DFT results

At the DFT (r2SCAN) level, Zr2InGa2 (P4/mbm) shows a formation energy of -0.58 eV atom⁻¹. At the r2SCAN-L level, substitutional Se on the Cl site (next to 2 Cd) in monoclinic CdK2Cl4 (C2/m, monoclinic) (1 out of 16) shows a net magnetic moment of the simulation cell (spin only) of 1.001 Bohr magnetons and a highest spin magnetic moment among all atomic sites of 0.529 Bohr magnetons.